Computed values

crystal	space group	system	functional	result
Ti4C3	C2/m	-	r²SCAN	volume 11.5 Å³/atom
(105)-oriented Sc$_5$Ga$_3$ surface	I4/mcm	-	r²SCAN+rVV10	surface energy 1.65 J/m2
Ag12Zn12PdIn11Se36	Cm	-	r²SCAN+rVV10	net moment 0.00 μB/atom
Rb$_{24}$La$_7$WSb$_{16}$O$_{48}$	Cm	-	HSE06	theoretical band gap 1.51 eV
Mg$_4$HgS$_5$	R3m	-	a fit to the RPA's screening (on r²SCAN's bands)	inverse range of the screening 1.19 Å⁻¹
Sc5In2Pb2	Cmce	-	r²SCAN	volume 24.6 Å³/atom
Pb$_4$Sb$_2$Te$_2$S$_5$	R$\bar{3}$m	scheme: MBD-FI, parts: layers	HSE06 without dispersion (on r²SCAN+rVV10's structures)	exfoliation energy in HSE06 without a dispersion term 0.6 meV/Å²
Zn$_2$SnSiP$_4$	I$\bar{4}$	$\mathrm{Cu_{i}}$	the study of a defect (r²SCAN, against HSE06's band edges)	defect's formation energy in mid-gap, under the growth that favours it 1.39 eV; interstitial's formation energy in mid-gap, from its element 1.39 eV